Computed values

LAK on r2SCAN geometries predicts that an H atom (neighbours Zn at 1.79 Å (which has 4 O); nearest O at 2.00 and 2.31 Å) with the most spin in its sphere at interstitial H (charge 0; as H on metal; nearest metals Zn at 1.8 Å, Ga at 2.3 Å, Zn at 2.4 Å, Ga at 2.5 Å and Ga at 3.3 Å) in amorphous phase of InGaZnO$_4$ (270 K/ps quench) (remark: a learned potential made the glass; the structure isn't a minimum in HSE06; this form is never the stable one in HSE06) has an isotropic ¹H hyperfine coupling of 1011 MHz, a principal ¹H hyperfine value (smallest in size) of 1006 MHz, a principal ¹H hyperfine value (middle in size) of 1012 MHz and a principal ¹H hyperfine value (largest in size) of 1013 MHz.